DFT results

Cu2O(100) with 5.6 bridging OH per nm² (a model of copper's native oxide), reaction O-H* + Ru(EtCp)(NC4H4) → O-Ru(NC4H4)* + EtCpH (Ru(EtCp)(NC4H4) = (ethylcyclopentadienyl)(pyrrolyl)ruthenium), 1.43 nm² cell / r²SCAN+rVV10 / dTS(H–C) of the bond formed in the reaction 1.28 Å / dTS(Ru–O) of the bond formed in the reaction 2.13 Å / O–H separation at the saddle point for the bond that breaks 1.33 Å / lower bound on the saddle-point imaginary frequency 973 1/cm
otherwise clean GaN(11-20), reaction H2O(g) + CH3* → OH* + CH4(g) (exchange with a surface group; the molecule's H atom bonds to the surface group's C atom, and the rest of the molecule stays on the surface) at a surface Ga atom, with H bonded to a neighboring N, cell area 1.14 nm² / r²SCAN+rVV10 (remark: the saddle covers only part of the step) / TS bond length of the new H-C bond 1.32 Å / saddle-point distance R(O···H) of the bond broken in the reaction 1.39 Å / saddle-point distance R(Ga···C) of the bond broken in the reaction 2.14 Å / lower limit on νi of the TS imaginary mode 1053 1/cm
methylated a-SiO2 (SiOCH model) with 2.8 Si-CH3 and 1.4 OH per nm², reaction O-H* + RuCpEt(CO)2 → O-Ru(C5H5)(CO)2* + C2H6 (RuCpEt(CO)2 = dicarbonyl(cyclopentadienyl)(ethyl)ruthenium), surface cell area 1.45 nm² / r²SCAN+rVV10 (remark: one patch of a glass that a learned potential made; the slab may have a lower form) / dTS(H–C) of the bond formed in the reaction 1.22 Å / dTS(Ru–O) of the bond formed in the reaction 2.93 Å / O–H separation at the saddle point for the bond that breaks 1.61 Å / Ru–C separation at the saddle point for the bond that breaks 2.43 Å / lower bound on the saddle-point imaginary frequency 250 1/cm
amorphous Al2O3 with 7.2 OH per nm², reaction O-H* + GaMe3 → O-GaMe2* + CH4 (GaMe3 = trimethylgallium), 1.11 nm² cell / r²SCAN+rVV10 (remark: one patch of a glass that a learned potential made; the slab has a lower form) / dTS(H–C) of the bond formed in the reaction 1.39 Å / dTS(Ga–O) of the bond formed in the reaction 3.00 Å / O–H separation at the saddle point for the bond that breaks 1.25 Å / Ga–C separation at the saddle point for the bond that breaks 2.16 Å / lower bound on the saddle-point imaginary frequency 1038 1/cm / zero-point correction to the TS energy referenced to the separated reactants -0.03 eV
β-Si3N4(0001) with 6.0 OH and 6.0 NH per nm², reaction O-H* + Ru(tmm)(CO)3 → O-Ru(CO)3(tmm·H)* (Ru(tmm)(CO)3 = tricarbonyl(trimethylenemethane)ruthenium), 1.50 nm² cell / r²SCAN+rVV10 (remark: the slab has a lower form) / dTS(H–C) of the bond formed in the reaction 1.27 Å / dTS(Ru–O) of the bond formed in the reaction 3.11 Å / O–H separation at the saddle point for the bond that breaks 1.52 Å / lower bound on the saddle-point imaginary frequency 490 1/cm / zero-point correction to the TS energy referenced to the separated reactants -0.10 eV
a-HfO2 (6.7 OH/nm²), reaction O-H* + RuCp2 → O-Ru(C5H5)* + CpH (RuCp2 = bis(cyclopentadienyl)ruthenium), surface cell area 1.19 nm² / r²SCAN+rVV10 (remark: one patch of a glass that a learned potential made) / dTS(H–C) of the bond formed in the reaction 1.12 Å / dTS(Ru–O) of the bond formed in the reaction 2.84 Å / O–H separation at the saddle point for the bond that breaks 1.97 Å / Ru-C interatomic distance at the TS geometry (min. of 5 bonds broken in the reaction) 2.18 Å / longest of the 5 scissile Ru–C bond lengths in the TS geometry 2.42 Å / lower bound on the saddle-point imaginary frequency 190 1/cm
hydroxylated monoclinic ZrO2(001) with 7.5 bridging OH/nm², reaction O-H* + AlMe2Cl → O-AlMeCl* + CH4 (first ligand exchange), 1.07 nm² supercell / r²SCAN+rVV10 / transition-state interatomic distance of the H–C bond made in the reaction 1.29 Å / transition-state interatomic distance of the Al–O bond made in the reaction 1.76 Å / R(O-H) in the transition-state geometry, bond broken 1.37 Å / R(Al-C) in the transition-state geometry, bond broken 2.14 Å / minimum possible magnitude of the imaginary frequency at the saddle point 789 1/cm
AlN(10-10), with one NH2 on each top Al and one H on each top N, reaction N-H* + GaMe3 → N-GaMe2* + CH4 (first ligand exchange), 0.93 nm² cell / r²SCAN+rVV10 / TS bond length of the new H-C bond 1.44 Å / TS bond length of the new Ga-N bond 1.93 Å / saddle-point distance R(N···H) of the bond broken in the reaction 1.32 Å / saddle-point distance R(Ga···C) of the bond broken in the reaction 2.23 Å / lower limit on νi of the TS imaginary mode 1154 1/cm
TiN(111) terminated by a full O overlayer where the next N plane would sit, with one H per three O, reaction C5H13O2Si* + H* → C3H8 + C2H6O2Si* at a full inhibitor layer of trimethoxy(propyl)silane (bound by Si(nPr)(OMe)3 + H* → SiC5H13O2* + CH4O; 1.8 per nm²), surface cell area 1.62 nm² / r²SCAN+rVV10 / dTS(H–C) of the bond formed in the reaction 1.22 Å / Si–C separation at the saddle point for the bond that breaks 2.14 Å / O–H separation at the saddle point for the bond that breaks 1.50 Å / lower bound on the saddle-point imaginary frequency 616 1/cm / zero-point energy correction to the activation energy -0.12 eV
clean Mo(110), reaction Me* + H* → CH4 (ligand's removal by adsorbed hydrogen; following CH4 → Me* + H*), 1.12 nm² supercell / r²SCAN+rVV10 / transition-state interatomic distance of the H–C bond made in the reaction 1.49 Å / length of the shortest of 3 scissile H–Mo bonds in the TS geometry 2.09 Å / length of the longest of 3 scissile H–Mo bonds in the TS geometry 4.87 Å / length of the shortest of 3 scissile C–Mo bonds in the TS geometry 2.48 Å / length of the longest of 3 scissile C–Mo bonds in the TS geometry 3.56 Å / minimum possible magnitude of the imaginary frequency at the saddle point 963 1/cm
hydroxylated anatase TiO2(001) with 4.7 terminal OH/nm², reaction O-H* + ZnEt2 → O-ZnEt* + C2H6 (first ligand exchange), 1.28 nm² supercell / r²SCAN+rVV10 / transition-state interatomic distance of the H–C bond made in the reaction 1.52 Å / transition-state interatomic distance of the Zn–O bond made in the reaction 2.89 Å / R(O-H) in the transition-state geometry, bond broken 1.16 Å / R(Zn-C) in the transition-state geometry, bond broken 2.06 Å / minimum possible magnitude of the imaginary frequency at the saddle point 793 1/cm